Within LAK on r²SCAN geometries, a Zn atom (bonded to 4 O; 2.98 Å from the defect) at an O vacancy (charge 0; the missing O was bonded to 1 In and 2 Ga; nearest metals Ga at 1.6 Å, Ga at 1.8 Å, In at 2.3 Å, Zn at 2.9 Å and Zn at 3.0 Å) in InGaZnO4 (amorphous) (remark: such values missed their lab check; a learned potential made the glass) is found to have a ⁶⁷Zn C_Q of -24.1 MHz. Within r²SCAN+rVV10, the reaction O-H* + SiMe3(NMe2) → O-SiMe3* + HNMe2 (SiMe3(NMe2) = (dimethylamino)trimethylsilane) on hydroxylated w-ZnO(0001) with 5.6 bridging OH nm⁻² (1.08 nm² supercell) (remark: not checked against measurements; the polar slab has an unscreened field) is found to have an energy change of reaction from isolated reactants to adsorbed products of -1.50 eV, an overall reaction energy, separated reactants to separated products of -0.90 eV, a reaction energy between isolated reactants and isolated products, surface annealed of -1.03 eV and an energy required to desorb the gaseous product of 0.60 eV. Within r²SCAN+rVV10//rev-vdW-DF2, an adlayer of atomic N on Ru(10-15) (1.35 nm² cell) is found to have a ΔEf per adsorbate at 0.7 nm^-2 vs. N2(g), mean of -1.29 eV, a ΔEf per adsorbate at 3.0 nm^-2 vs. N2(g), mean of -1.09 eV, a ΔEf per adsorbate at 5.9 nm^-2 vs. N2(g), mean of -0.91 eV, a ΔEf per adsorbate at 8.9 nm^-2 vs. N2(g), mean of -0.63 eV and a ΔEf per adsorbate at 11.8 nm^-2 vs. N2(g), mean of -0.37 eV. The reaction [C4H10O2Si]H* + RuO4 → [C4H10O2Si]ORuO2(OH)* at a full inhibitor layer of butyltrihydroxysilane (bound by Si(nBu)(OH)3 + H* → SiC4H11O2* + H2O; 2.8 per nm²), less one molecule per cell, on a-SiO2 with an OH site density of 4.1 sites/nm² (in-plane cell area 1.45 nm², pressure of the gas 10 Pa) was studied in transition-state theory on r²SCAN+rVV10 (remark: not checked against measurements; an unconfirmed saddle; one patch of a glass that a learned potential made; the slab has a lower form; with estimated vibrations), where its kB T² d ln k/dT for the reaction from the adsorbed state at 250 °C equals 1.07 eV, its log10 A (s⁻¹), reaction from the adsorbed state, 250 °C equals 11.6, its log10 k_fwd (k_fwd in s⁻¹, adsorbed reactant) at 250 °C equals 1.2, its log10 of the rate constant of the reverse reaction in s⁻¹ at 250 °C equals -5.8 and its decadic logarithm of the reaction probability per incident molecule at 250 °C equals -8.1. Within r²SCAN+rVV10, monoclinic (P21/c) Hf0.5Zr0.5O2 with Y on 12.5% of the cation sites, Ge on 6.25% of the cation sites and compensating vacancies on 3.12% of the O sites (stress-free, one quasi-random Hf13Zr13Y4Ge2O62 cell) (remark: not checked against measurements) is found to have an average high-frequency dielectric constant ε∞ of 4.55. An Y dopant on a Si site in zinc blende GeSi in F-43m (ordered approximant, charge state q = +1, with Y off-centering) was studied in r2SCAN (remark: rough, as its electronic state depends on the k-points; sensitive to a small gap between the defect's levels), where its Y–Ge bond-stretching force constant (closest Ge atom among the neighbours of Y and of its original site) equals 6.7 eV/Å², its longitudinal force constant between Y and the 2nd nearest of the Ge atoms neighboring it or its starting site equals 6.1 eV/Å² and its radial force constant for the 3rd to 4th shortest Y–Ge contacts (counting Ge atoms neighbouring Y or its unrelaxed site) equals 4.9 eV/Å². Within rev-vdW-DF2, layer of O adatoms on the (111) surface of Al3Sc with mixed Al-Sc termination (surface cell area 1.16 nm²) (remark: not checked against measurements; may be far too high, as forms that rebuild the surface were set aside) is found to have a ΔEf per adsorbate at 14.6 nm^-2 vs. O2(g), mean of -4.77 eV. An O atom (neighbours Ga at 1.93 Å (which has 3 O), Ga at 1.96 Å (4 O), Zn at 1.99 Å (4 O), In at 2.26 Å (5 O); 2.81 Å from the defect) at an O vacancy holding one H (charge +1; as H on metal; the missing O was bonded to 1 In, 1 Ga and 2 Zn; nearest metals Ga at 1.7 Å, Zn at 2.1 Å, In at 2.5 Å, Zn at 2.8 Å and Zn at 3.5 Å) in amorphous 4:2:3 indium-gallium-zinc oxide was studied in LAK on r²SCAN geometries (remark: such values missed their lab check; a learned potential made the glass), where its C_Q(¹⁷O) equals 3.86 MHz and its quadrupolar asymmetry equals 0.71. Within harmonic transition-state theory on RPBE//rev-vdW-DF2, the surface reaction CO2_ads → CO_ads + O_ads on Rh(211) with 15.0 × 10¹⁴ cm⁻² of preadsorbed O (surface cell area 1.07 nm²) (remark: an adsorbed state may be short-lived; the barrier may be too high, as the path starts above the reactants' lowest state; the layer rearranges into a higher form than its reference, and a lower one may exist; the search may have missed a lower arrangement of the layer) is found to have a base-10 logarithm of the per-site reverse rate constant in s⁻¹ at 300 °C and unit coverages of 7.5. Within PBEsol (partly with r²SCAN force constants) + T-matrix and Boltzmann transport, a Re dopant on an Al site in wurtzite AlN in P63mc (defect conc. 1E20/cm3, q = +2, 2 unpaired e⁻, directional avg., excl. free-carrier scattering) (remark: the same calculation in r2SCAN missed its lab check on dopants that give free carriers; the defect's scattering is probably a little low; leaves out scattering by the defect's spin or reorientation) is found to have a lattice thermal conductivity κL at 300 K for a boundary mean free path of 20 nm of 26.0 W/m·K, a lattice thermal conductivity κL at 300 K for a boundary mean free path of 100 nm of 49.1 W/m·K and a lattice thermal conductivity κL at 300 K for a boundary mean free path of 1000 nm of 68.0 W/m·K. Within PBEsol ΔSCF on r²SCAN geometries, an O atom (bonded to 1 Ti at 1.80 Å and 2 Al at 1.88 to 1.96 Å; 1.9 Å into the amorphous Al2O3 from the electrode's outer plane) in a stack of amorphous Al2O3 capacitor with TiN(001) electrodes and 5.2 excess O atoms per nm² (remark: atoms' shifts narrowly missed their lab check; one small model of the interface; the stack has a lower, rebuilt form; the shift's zero is unsure by a few tenths of an eV) is found to have a ΔEB(O 1s) relative to the a-Al2O3 average taken 3–5.5 Å from the metal electrode of -0.75 eV, an O 1s binding energy shift due to initial-state effects, relative to the mean over O atoms in the amorphous Al2O3 lying 3 to 5.5 Å from the metal of 0.45 eV and an electronic relaxation contribution to the O 1s BE shift vs. the average over oxygen atoms 3 to 5.5 Å from the metal in amorphous Al2O3 of -1.20 eV. The reaction RuO4 → RuO3* + O* at a full inhibitor layer of HCOOH (bound by HCOOH → CHO2* + ½ H2; 5.6 per nm²) on TiN (100), bare (1.78 nm² supercell) was studied in r²SCAN+rVV10 (remark: its electronic state is in doubt), where its net Bader charge of the reacting Ti atom at the TS equals 2.10 e, its net Bader charge of the reacting Ru atom at the TS equals 1.91 e and its net Bader charge of the reacting O atom at the TS equals -0.99 e.